monoclinic UWO₆ (P2₁/c) by r2SCAN+U (remark: without LO-TO splitting) → top zone-centre optical mode 1001 cm⁻¹
Cs3KPdPtC4 (Cm) by r²SCAN → magnetic moment 0.00 μB/atom
BaSnW2O8 (P21) by r2SCAN+rVV10 → atomic volume 15.9 Å³/atom
tetragonal ZrVSn (I4/mmm) by r²SCAN → D_calc 7.14 g/cm^3, cohesive energy per atom 4.94 eV per atom, density of states at the Fermi energy 0.361 per eV per atom
tetragonal Co₄IrPt (P4/mmm) by r²SCAN → D_calc 13.81 g/cm^3, energy above the convex hull of competing phases 78 meV atom⁻¹, cohesive energy per atom 5.29 eV per atom, density of states at the Fermi energy 0.90 per eV per atom
PtSnS (Pca21) by DD-r2SCANH with spin-orbit coupling → theoretical energy band gap 1.00 eV
orthorhombic Sc₂Si₃ (Fdd2) by r²SCAN → D_calc 3.51 g/cm^3, energy above the convex hull of competing phases 89 meV atom⁻¹, cohesive energy per atom 5.01 eV per atom, density of states at the Fermi energy 0.33 per eV per atom
ScAsO4 (Cmmm) by r²SCAN → shear modulus G 115 GPa, modulus of elasticity 290 GPa
rhombohedral Ca₃Mg₂O₂N₂ (R-3m) by HSE → theoretical min. direct gap 3.99 eV, D_calc 3.15 g/cm^3, energy above the convex hull of competing phases 8 meV atom⁻¹
orthorhombic BaZnSiS₄ (Ama2) by r2SCAN, of the electrons alone, at long wavelengths → birefringence Δn 0.147, refraction index 2.127
Mg2TeS (I-42d) by r2SCAN+rVV10 → ΔHf -1.31 eV per atom
orthorhombic HgZn₂Se₃ (Cmc2₁) by r²SCAN → atomic volume 24.8 Å³/atom